Simulation summary

With Stillinger-Weber (force field), we obtain for Hg2SeTe in P3m1 (-2.4% uniaxial strain along [11-20]) an elastic strain energy of 2.418 meV per atom and an axial stress under uniaxial loading (tensile positive) of -1.000 GPa. With LDA, we obtain for an atomically thin sheet of carbon (isotropic in-plane strain of +2%) an elastic strain energy of 26.66 meV per atom and a mean in-plane 2D stress (positive = tensile) of 7.866 N/m. With MACE-MPA-0 (machine-learned potential), we obtain for Be3MgO4 in I-42m (-1.5% biaxial strain in the (100) plane, other dimensions held) an elastic strain energy of 4.423 meV per atom and a mean in-plane stress σ_∥ (positive = tensile) of -5.916 GPa. Calculations on VCoSi in F-43m (+1% biaxial strain in the (001) plane) with PBEsol yield an elastic strain energy of 2.969 meV per atom and a mean in-plane stress σ_∥ (positive = tensile) of 3.667 GPa. With PBE+D3, we obtain for beta-silicon nitride (-1.6% isotropic strain within the (0001) plane) an elastic strain energy of 9.290 meV per atom and a mean in-plane stress σ_∥ (positive = tensile) of -8.968 GPa. Calculations on ordered MoS₀.₅Se₁.₅ in P3m1 (+4.5% [1-100]/[11-20] shear strain) with PET-OMAD-S+D3(BJ) (machine-learned potential) yield an elastic strain energy of 8.384 meV per atom and a stress in shear of 3.309 GPa. Calculations on the Zr-Pd-Zn compound Zr₂Pd₅Zn₅ in Cm (-0.8% isotropic strain within the (001) plane) with PET-OMat-S (machine-learned potential) yield an elastic strain energy of 1.263 meV per atom and a mean in-plane stress σ_∥ (positive = tensile) of -1.567 GPa. With PET-OMAD-S (machine-learned potential), we obtain for the Na-Y-Bi compound NaYBi₆ in P4/mmm (-1% isotropic strain within the (001) plane) an elastic strain energy of 0.667 meV per atom and a mean in-plane stress σ_∥ (positive = tensile) of -0.367 GPa. With LDA, we obtain for BaSrTiSnO₆ in Pmmm (+2.4% isotropic strain within the (100) plane) (remark: doubtful) an elastic strain energy of 15.53 meV per atom. With PET-MAD-S 1.6+D3(BJ) (machine-learned potential), we obtain for ordered MoSe₁.₅Te₀.₅ in P3m1 (+1.6% biaxial strain parallel to (0001), zero out-of-plane strain) an elastic strain energy of 6.073 meV per atom and a mean in-plane stress σ_∥ (positive = tensile) of 2.765 GPa. With GFN1-xTB (tight binding), we obtain for HfTi4N5 in R-3m (-1% biaxial strain in the (0001) plane) an elastic strain energy of 1.968 meV per atom and a mean in-plane stress σ_∥ (positive = tensile) of -4.402 GPa. With PET-OMAD-S (machine-learned potential), we obtain for GaAl₃As₃Sb in Cm (+4.5% [001]/[010] shear strain) an elastic strain energy of 5.583 meV per atom and a stress in shear of 1.650 GPa. Calculations on MnMoCN in P-6m2 (+3.38% [0001]/[1-100] shear strain) with SevenNet-0 (machine-learned potential) yield an elastic strain energy of -1.575 meV per atom and a stress in shear of 0.073 GPa. Calculations on hafnium tin oxide (HfSnO₄) in P2₁/c (+2% [001] uniaxial strain) with PBEsol yield an elastic strain energy of 2.570 meV per atom and an axial stress under uniaxial loading (tensile positive) of 3.434 GPa. Calculations on lithium silver chloride (Li₂AgCl₃) in Immm (+0.8% isotropic strain within the (100) plane) with MACE-MPA-0+D3(BJ) (machine-learned potential) yield an elastic strain energy of 0.515 meV per atom and a mean in-plane stress σ_∥ (positive = tensile) of 0.564 GPa. Calculations on ordered Hf₀.₄Zr₀.₆C in R-3m (-0.5% isotropic strain within the (10-10) plane) with PET-OMat-S (machine-learned potential) yield an elastic strain energy of 0.943 meV per atom and a mean in-plane stress σ_∥ (positive = tensile) of -2.414 GPa.